Simulation summary

| Formula | Case | Functional | Remark | Change in specific resistance relative to the clean grain boundary [fΩ m²] | Areal resistance [fΩ m²] | Mean probability of electron backscattering at the interface [%] | Landauer–Büttiker conductance per unit area [×10¹⁵ S/m²] |
|---|---|---|---|---|---|---|---|
| C at the Σ11 (332)[1-10] symmetric tilt grain boundary in bcc W | interstitial, 4.25 solute atoms per nm² | r2SCAN + Landauer transport | this method missed its lab check on pure metals' clean boundaries; the functionals differ widely on the added resistance; may not be converged | -0.12 | 1.63 | 57.7 | 0.3546 |
| H at the Σ = 9 (114)[1-10] symmetric tilt grain boundary in fcc Ir | interstitial dopant, areal concentration 0.8×10¹⁸ m⁻² | LAK + Landauer transport | the same calculation in r2SCAN missed its lab check on pure metals' clean boundaries; a lower structure may exist; may not be converged | -0.019 | 0.551 | 52.6 | 0.9544 |